r2SCAN meta-GGA gives tetragonal La3MgSn12 [No. 123] an absorptive part of the interband relative permittivity at 3 eV of 12 and an absorptive part of the interband relative permittivity at 5 eV of 5.3. r2SCAN+U gives monoclinic MgNiPuO6 [No. 15] a 3d orbital population per Ni atom (occupied states) of 8.0, a Ni 3d-band center vs. VBM (occupied states) of -3.51 eV, a 6d orbital population per Pu atom (occupied states) of 1.6, a Pu 6d-band center vs. VBM (occupied states) of -4.13 eV, a 5f orbital population per Pu atom (occupied states) of 4.7 and a Pu 5f-band center vs. VBM (occupied states) of -2.16 eV. r2SCAN+rVV10 gives monoclinic RbVOBr4 [No. 5] a calculated direct band gap of 1.04 eV. r2SCAN shifted to the HSE06 gap predicts that orthorhombic Rb2SeOF4 [No. 63] has a refractive index at 589 nm for light polarized along a of 1.62, a refractive index n along [010] at λ = 589 nm of 1.55 and a n (E ∥ c, λ = 589 nm) of 1.61. r2SCAN meta-GGA predicts that rhombohedral BaCa2Zn2Si2 [No. 166] has a L* (CIELAB colour) of 73, a redness (a*) of -3, a b* coordinate in CIELAB colour space of -5 and a C* value in CIELAB color space of 6. r2SCAN meta-GGA gives tetragonal W2SiP [No. 99] a heat of formation of -0.25 eV/atom. HSE06 hybrid DFT gives monoclinic C8H4Br6 [No. 14] a calculated direct band gap of 4.10 eV and a calculated SOC-corrected band gap of 4.08 eV. r2SCAN meta-GGA predicts that tetragonal PdAlCr4S8 [No. 119] has a pressure coefficient of the band gap dE_g/dP of -0.9 meV/GPa, a calculated V(dE_g/dV) of 0.08 eV, a calculated volume deformation potential of the minimum direct band gap of 0.08 eV, a log-log slope of magnetic moment versus volume of 0.55 and a bulk modulus of elasticity of 95.9 GPa.